Computed values

| compound | symmetry | case | functional | result |
|---|---|---|---|---|
| W2Mo2S5Se3 | Cm | - | PBE+D3(BJ) | computed minimum direct band gap 1.445 eV |
| Cd1 Mg2 Se2 Te2 Zn1 | Cmm2 | - | GGA-PBE | density 4.420 g/cm^3; average nearest-neighbour interatomic distance 2.614 angstrom; lattice parameter along the a axis 8.790 angstrom; lattice parameter b 8.845 angstrom; c lattice constant 6.181 angstrom; mean interatomic distance between zinc and its 4 nearest neighbouring atoms 2.605 angstrom |
| Cd2 Hg1 S2 Te1 (112̄0) | P3m1 | 6.4 Å thick film | r²SCAN | EA 4.20 eV |
| Br2 Cs1 Li1 (100) | P4/nmm | 15.7 Å thick film | HSE06@PBE | IP 6.77 eV |